{"formula": "W (bcc) sigma-5 (210)[001] symmetric tilt boundary containing Mo", "case": "replacing the most tightly squeezed tungsten atom, one solute atom for every 0.90 nm²", "xc": "r2SCAN", "remark": "this method missed its lab check", "energy change on moving the solute from a substitutional site in bulk W to the segregation site [eV]": -0.08}